Computed values

1. bridgmanite (MgSiO3) (Pnma), (120) surface, ending in O over O and MgO, from the bulk band edges: DFT-r2SCAN ionization potential 7.38 eV